## lanthanum scandium selenide LaSc3Se6 (Imm2, No. 44)
DFT-r2SCAN results
theoretical band gap: 1.00 eV

## beta-cristobalite-type GeO2 (I-42d, No. 122)
DFT (LDA) results
shear modulus (Hill average): 15.06 GPa
Young's modulus (Hill average): 37.91 GPa
elastic constant C11: 56.71 GPa
elastic constant C12: -4.61 GPa
elastic constant C13: 23.10 GPa
observed: GeO2 (amorphous): shear modulus = 18.7 GPa (glass, listed for glass transition range); GeO2 (amorphous, vitreous): Young's modulus = 43.3 GPa (298 K)

## Ba4PtSeI2 (P2/m, No. 10)
MACE-MPA-0 (machine-learned potential) results
bulk modulus: 19 GPa

## ZrIrCo4 (F-43m), +1.5% uniaxial strain along [001]
HISS results
density of states within about 0.2 eV of the Fermi level: 0.251 states/eV per atom
spin polarisation near the Fermi level: -51.25 %
largest spin moment on one atom: 2.241 μB

## Sc6S2OSe6 (Imm2)
HLE16 results
theoretical band gap: 2.45 eV

## Mn6S3SeTe2 (Cm, No. 8), keeping the Zn6S3SeTe2 lattice
DFT-r2SCAN results
remark: doubtful: the cells may differ in a second way, such as a distortion that only some of them made, so their differences needn't come from the stated change
density of states within about 0.4 eV of the Fermi level: 0.331 states/eV per atom
spin polarisation near the Fermi level: 27.66 %
largest spin moment on one atom: 4.384 μB

## CF5NS2 (P-1, No. 2), external pressure of 4.5 GPa
sX-LDA results
theoretical smallest direct gap: 4.167 eV

## zirconium molybdenum germanide Zr2MoGe2 (P4/mbm, No. 127)
DFT-r2SCAN results
volume: 17.9 Å³ per atom